DFT results

Task: estimate the rev-vdW-DF2 result for the band of the bend of OH bonded to Si (the higher in wavenumber of 2 such; one mode per cell) at the reacting site after the step O-SiH2I* + H2O → O-SiH2(OH)* + HI (earlier: SiH2I2 binds at O-H and loses I as HI) on α-cristobalite SiO2(101) surface with 4.9 single silanol groups per nm² (slab model with a cell area of 1.6 nm²) (remark: such values missed their lab check in r2SCAN+rVV10; the product may have lower forms).
Answer: harmonic wavenumber 1107 cm-1

Q: What does rev-vdW-DF2 give for the band of the bend of OH bonded to Ga and In (the higher in wavenumber of 2 such; one mode per cell) at the reacting site before the step O-ZrCl3* + H2O → O-ZrCl2(OH)* + HCl (earlier: ZrCl4 binds at O-H and loses Cl as HCl) on amorphous InGaZnO4 with 6.9 OH per nm² (1.2 nm² cell) (remark: such values missed their lab check in r2SCAN+rVV10; one small patch, and a learned potential made the glass; other bonds also changed, which the equation doesn't show)?
A: The harmonic wavenumber is 1077 cm-1.

Q: What does GGA-PBEsol give for the band of the umbrella of SiH3 bonded to Si (one mode per cell) at the reacting site after the step Si2H6(g) → SiH3* + SiH3* (at the two atoms of one dimer (bare Si and bare C)) on Si(001)-(2×1):H surface (termination intact outside the sites involved) (slab model with a cell area of 2.4 nm²) (remark: the product may have lower forms)?
A: The harmonic wavenumber is 805 cm-1.

Task: estimate the GGA-PBEsol result for the band of the bend of CH bonded to two C and two Mo (mixed with the bend of CH bonded to two C and Mo; C-C stretch of CH bonded to two C and two Mo; the 6th highest in wavenumber of 7 such; 2 modes per cell) at the reacting site after the step RuCp2 → Ru(C5H5)* + C5H5* on adsorbate-free Mo(110) (slab model with a cell area of 1.1 nm²) (remark: such values missed their lab check in r2SCAN+rVV10; the product may have lower forms).
Answer: harmonic wavenumber (intensity-weighted mean) 842 cm-1

Q: What does rev-vdW-DF2 give for the band of the torsion of OH bonded to Hf (mixed with the motion of the slab's own bonds; one mode per cell) at the reacting site before the step O-H* + TaCl5 → O-TaCl4* + HCl on hydroxylated monoclinic HfO2(-111), with 2.3 terminal OH and 2.3 bridging OH per nm² (1.3 nm² cell) (remark: such values missed their lab check in r2SCAN+rVV10; less sure, as it couples to atoms that were held)?
A: The harmonic wavenumber is 544 cm-1.